When antipolar orthorhombic (Pbca) HfO2 where Sr occupies 3.12% of the cation sites and the O sublattice has 1.56% compensating and 1.56% uncompensated vacancies (unstressed, disorder represented by a single Hf31SrO62 quasirandom cell) is calculated with r²SCAN+rVV10, the ECN of Sr is 6.5, the mean bond distance of Sr to its bonded neighbours is 2.468 Å, the ECN of Hf is 6.6, the mean bond distance of Hf to its bonded neighbours is 2.126 Å, the ECN of O is 3.4 and the mean bond distance of O to its bonded neighbours is 2.127 Å.